Formula, System, Functional, Remark, log10 of the reaction rate per bond in 1/s from the Eyring equation at 80 °C with 1 M etchant
"aqueous cleavage of the Si-C bond of Si(OH)3-CH=CH2 (a cluster model of a low-k film, as made or after a plasma) by F⁻", "associative pathway, 3 additional explicit waters, etchant concentration 1 mol/L", LC-ωPBE-D3(BJ)/SMD//B3LYP-D4, this method missed its lab check; the change with temperature is unreliable, -12.2